Compound	Space group	Case	Functional	Remark	Result	measured
amorphous InGaZnO4 (a-InGaZnO4)	-	In atom (bonded to 5 O; to 6 O without the defect; 2.32 Å from the defect) at an O vacancy (charge 0; the missing O was bonded to 3 In and 1 Ga; nearest metals Ga at 1.8 Å, In at 2.0 Å, In at 2.3 Å, In at 2.6 Å and Ga at 3.6 Å)	HSE06 on r2SCAN geometries	such values missed their lab check, which had only other elements; a learned potential made the glass; it may ionize in a larger cell	quadrupole coupling constant C_Q of ¹¹⁵In 271 MHz	-
O(2×2)/Ru(0001) surface with hcp-site O at 1/4 ML coverage	-	C atom (in C14H17Ru; bonded to 2 H and C, and to 2 Ru of the surface) of the adsorbed product of the step Ru(EtCp)2 → C14H17Ru* + H* (Ru(EtCp)2 dissociates at a C-H bond of an ethyl's CH3), surface coverage 0.99 nm⁻²	PBEsol ΔSCF on r2SCAN+rVV10 geometries	its lab check passed, but had no case like this; the product may have lower forms	C 1s BE (vs. E_F, one-point calibration to experiment) 283.67 eV	-
reaction [In(NH3)5(H2O)]³⁺ + NH3 ⇌ [In(NH3)6]³⁺ + H2O in aqueous solution	-	-	ωB97M-V/SMD//B3LYP-D4 with no outer waters	this method missed its lab check; the method's mean absolute error on like measurements is 8.1 log units	decadic logarithm of the complexation constant at 25 °C 4.3; standard reaction Gibbs energy at 25 °C -24.3 kJ/mol	-
amorphous gallium zinc oxide with an atomic Ga:Zn ratio of 1:5	-	O atom (bonded to 4 Zn; 3.38 Å from the defect) at an O vacancy (charge 0; the missing O was bonded to 4 Zn; nearest metals Zn at 1.6 Å, Zn at 1.7 Å, Zn at 1.7 Å, Zn at 1.9 Å and Zn at 3.7 Å)	LAK on r2SCAN geometries	such values missed their lab check; a learned potential made the glass; the sign means little, as η is near 1	¹⁷O quadrupole coupling constant (C_Q) -1.77 MHz	-
Er-substituted polar orthorhombic ZrO2 with Er on 6.25% of cation sites and 1.56% of the O sites vacant to compensate it	-	(111) film, in-plane biaxial strain -2%, a single quasi-random Zr30Er2O63 configuration	r2SCAN+rVV10	-	density ρ 6.318 g/cm3; effective polar phonon frequency ω_eff 308 cm-1	-
Ta_4 adsorbed on a 2D h-BN monolayer	-	no reaction with the surface	r2SCAN+rVV10	this method missed its lab check	energy of the heaped or upright form less the flat-lying form 0.05 eV	-
amorphous Ga2O3 (a-Ga2O3)	-	Ga atom (bonded to 5 O; 3.48 Å from the defect) at an O vacancy (charge +2; the missing O was bonded to 3 Ga; nearest metals Ga at 2.2 Å, Ga at 2.4 Å, Ga at 2.7 Å, Ga at 3.4 Å and Ga at 3.5 Å)	r2SCAN	such values missed their lab check; a learned potential made the glass	C_Q(⁷¹Ga) -10.1 MHz; EFG asymmetry parameter η 0.81	-
ZrO2(-111) (monoclinic, hydroxylated, bridging OH at 4.5 nm⁻²)	-	surface O atom (bonded to 3 Zr, and to Hf of the adsorbate; 0.7 Å below the adsorbate-free surface's top heavy atom) beside intact adsorbed HfCl4, surface coverage 0.75 nm⁻²	r2SCAN on r2SCAN+rVV10 geometries	a bond of the surface opens	Bader atomic charge q(O) in the electronic ground state -1.37 e; O Bader charge (core-hole state, incl. hole charge) -0.84 e	-
CHC(C)NH2* dissociation to CC(C)NH2* + H* at the (0001) surface of cobalt	-	-	RPBE//rev-vdW-DF2	-	energy barrier for the surface reaction from the adsorbed initial state 0.74 eV	-
stack of pseudomorphic Ge on Si(001)	-	interface number 1	TASK	not checked against measurements	conduction band offset (CBM of Si less that of Ge) -0.49 eV	-
rutile cell of 8 TiO2 formula units in which 1 In and 1 Sb occupy Ti sites	-	space group Cm, lowest-energy configuration sampled, fully relaxed at zero pressure, a ≤ b in the parent rutile frame	r2SCAN+rVV10	not checked against measurements	unit-cell edge length a 4.639 angstrom; unit-cell dimension b 4.639 angstrom; lattice parameter c 3.017 angstrom; formula unit volume V_fu 32.48 Å³; largest cell-angle deviation Δθ_max from 90° 0.2 deg	-
CF3⁺ + AsH + 2e⁻ fragmentation channel of gas-phase AsH(CF3) under electron impact	-	-	CCSD(T)//ωB97X-D3(BJ)	not checked against measurements	thermochemical threshold E_th(0 K) 11.50 eV	-
zinc-blende indium phosphide	F-43m, cubic	substitutional Ga on the P site, total magnetic moment 2 μB for q = 0 and 1 μB for q = -1	HISS	the spin is unsure; the carrier changes its orbital on the way; such barriers missed their lab check, and real ones can be far lower	Marcus activation energy for electron capture by the defect in charge state 0 0.20 eV; E_b (Marcus), hole capture, q = -1 0.36 eV	-
gas-phase dissociation AlH2(OtBu)⁻ → AlH(OtBu) + H⁻	-	-	ωB97M-V//ωB97X-D3(BJ)	not checked against measurements; the ion is at best metastable	0 K dissociation energy 2.87 eV	-
β-ZrF4(100) with one extra ZrF4 unit	-	reaction Zr(NMe2)2* + 2 F* → ZrF2(NMe2)2(g) at the added Zr atom (originally bonded to 6 F), 1.54 nm^2 surface supercell	RPBE//r2SCAN+rVV10	not checked against measurements; a state may be metastable	desorption energy of the volatile etch product -0.21 eV	-
near-interface N dangling bond back-bonded to three Ga atoms in Al2SiO5/GaN(0001)	-	1.0 Å into the GaN from interface 2, the N face, (000-1), of GaN against Al2SiO5, total charge 0, reaction: N• + H2 → N-H + H	RPBE	one path at one site in one model; not checked against measurements	E_a,fwd 0.22 eV; reverse reaction barrier 0.53 eV; reaction energy (negative = exothermic) -0.30 eV	-
the aqueous oxidation of the Ge-H bond of Ge(SiH3)F2-H (a cluster model of SiGe) by HO2⁻	-	3 further explicit waters, etchant at 1 mol/L, multistep oxidation	PBE0-D3(BJ)/SMD//B3LYP-D4	this method missed its lab check	Gibbs free energy of the reactant complex relative to the separated reactants at 25 °C 17.1 kJ/mol; G(adduct intermediate) − G(separated reactants) at 25 °C -25.6 kJ/mol; free energy of the second transition state (formation of the H-O bond with cleavage of the Ge-H and O-O bonds) with respect to the isolated reactants at 25 °C 66.6 kJ/mol; relative free energy of the product complex (PC) at 25 °C, with the sum of the isolated reactants set to zero -423.0 kJ/mol	-
Cu2O	Pn-3m	N on O's site next to N on O's site, charge -1, D2d symmetry, local vibrational mode: the highest of 3, 2-fold degenerate	r2SCAN	its lab check passed, but had no case like this; a nearby empty level may soften the modes too much	harmonic vibrational frequency 705 cm-1; ω_harm (¹⁴N → ¹⁵N at both defect N sites) 687 cm-1	-
monoclinic hafnium oxide	-	substitutional Ca on the Hf site, at the chemical-potential limit giving the lowest formation energy, Δμ(Ca) = -5.74 eV, Δμ(Hf) = -9.21 eV (elemental references)	r2SCAN with HSE06 band edges	not checked against measurements	defect formation energy of the 0 charge state for E_F at the valence band edge 3.63 eV; defect formation energy of the -2 charge state for E_F at the valence band edge 5.67 eV; formation energy for E_F in the middle of the band gap -0.02 eV	-
layered hexagonal (held flat) Al0.67Sc0.33N with La on 8.33% of the cation sites	-	clamped to the wurtzite phase's (0001) plane at 0% biaxial strain, one quasi-random Al28Sc16La4N48 cell	r2SCAN+rVV10	-	effective CN of Al 3.4; d_mean(Al), bond length 1.862 angstrom; effective CN of Sc 4.0; d_mean(Sc), bond length 2.049 angstrom; effective CN of La 4.3; d_mean(La), bond length 2.278 angstrom	-
isolated neutral N–Sb diatomic system	-	most stable electronic state found within the spin-unrestricted approach	scalar-relativistic r2SCAN	-	⟨S^2⟩ at 1.6 Å separation 0.00; ⟨S^2⟩ at 1.8 Å separation 0.00	-
TiN (titanium nitride)	Fm-3m, cubic	cleavage on the (110) plane, titanium and nitrogen in the top layer of each fracture surface, split between planes spaced 1.50 Å apart	r2SCAN	r2SCAN probably overstates the clean faces' magnetism	decohesion energy without relaxation at a separation of 1.05 Å beyond the equilibrium interplanar spacing 3.983 J m⁻²; decohesion energy without relaxation at a separation of 1.4 Å beyond the equilibrium interplanar spacing 4.985 J m⁻²; decohesion energy without relaxation at a separation of 1.9 Å beyond the equilibrium interplanar spacing 5.777 J m⁻²; decohesion energy without relaxation at a separation of 2.6 Å beyond the equilibrium interplanar spacing 6.262 J m⁻²; decohesion energy without relaxation at a separation of 3.6 Å beyond the equilibrium interplanar spacing 6.516 J m⁻²; unrelaxed W_sep at large separation 6.623 J m⁻²	-
gas-phase dissociative electron attachment e⁻ + Ta(NtBu) → Ta + NtBu⁻	-	-	B2GP-PLYP-D3(BJ)//ωB97X-D3(BJ)	not checked against measurements; an atom's spin-orbit lowering may be too small	thermochemical threshold E_th(0 K) 5.80 eV	-
CoSi (cobalt monosilicide)	P213, cubic	(100) surface, outer planes as cut: Co/Si/CoSi/Co at depths of 0.0/0.1/0.9/2.2 Å	RPBE//rev-vdW-DF2	not checked against measurements	work function Φ 4.45 eV	CoSi (P213): work function = 4.87 eV (polycrystal)
the gas-phase reaction MoOCl4 + Si(O)(OSiH3)2 → MoO(OSiCl(OSiH3)2)Cl3	-	second reactant: a molecular model of a silanone, which is an Si=O; surface modeled: silica	ωB97X-D3(BJ)	the new group bends back onto the metal, which a surface may not allow	molar reaction entropy Δ_rS at T = 298 K and p = 1 bar -190.0 J/(mol K); zero-point energy difference (products minus reactants) 7.1 kJ/mol	-
aqueous conversion of [Fe(C4H4O6)(H2O)3] (octahedral, quintet, ligand bound by 1 alcohol OH and 2 carboxyl O, protonated at alcohol O and coordinated alcohol O) to [Fe(C4H4O6)(H2O)5] (octahedral, quintet, ligand bound by 1 carboxyl O, protonated at alcohol O ×2)	-	balanced by liquid water; ligand, in any protonation state: L-tartrate	ωB97M-V/SMD//B3LYP-D4 with 12 explicit outer waters and a learned potential's vibrations	not checked against measurements; unsure by about 10 kJ/mol	ΔG° at 25 °C 8.0 kJ/mol	-
AlBr3-adsorbed α-cristobalite SiO2 (101) surface, 4.9 single silanol groups/nm²	-	intact molecule, surface coverage 0.61 nm^-2	ωB97M-V//r2SCAN+rVV10	the same calculation in r2SCAN+rVV10 missed its lab check; counts from the monomer, though the vapour can be largely dimers	energy of adsorption, negative when adsorption is favorable -1.67 eV	-
NiSi (nickel monosilicide)	Pnma, orthorhombic	substitutional Mn on the Ni site	PBEsol	-	m_loc(Mn defect), sign relative to the total moment of the cell 0.70 μB	-
a-InGaZnO (In:Ga:Zn = 3:1:2)	-	O atom (bonded to 3 In and 1 Zn at 2.07 to 2.31 Å), defect-free, melt-quenched sample 2	HSE06 on r2SCAN geometries	such values missed their lab check; a learned potential made the glass; the sign means little, as η is near 1	¹⁷O quadrupole coupling constant (C_Q) -2.62 MHz	-
diamond cubic silicon	Fd-3m, cubic	H interstitial complexed with the O interstitial, charge +1, Cs symmetry, atom: the defect's H, with 2 Si as neighbours	r2SCAN	-	highest single-atom vibrational wavenumber with all other atoms frozen 1935 cm-1; Einstein-oscillator wavenumber ν̃_E for one atom vibrating along its second-stiffest axis in an otherwise rigid lattice 1054 cm-1; Einstein wavenumber along the softest principal axis (all other atoms fixed) 437 cm-1	-
gas-phase protolysis Pt(CH3)3Cp + HCOOH → Pt(HCOO)(CH3)2Cp + CH4	-	-	PW6B95-D3(BJ)//ωB97X-D3(BJ)	the same calculation in ωB97M-V missed its lab check on activation energies	enthalpy of the singlet transition state relative to the separated reactants at 298 K 127.9 kJ/mol	-
the Ca adatom on Ca-terminated C15 Al2Ca(100)	-	ideal cut, lowest-energy termination	r2SCAN	not checked against measurements; uses lower magnetic states in which it wasn't relaxed; this ideal face wouldn't be stable in equilibrium	effective formation energy (stoichiometric bulk reference, 300 °C) 0.75 eV	-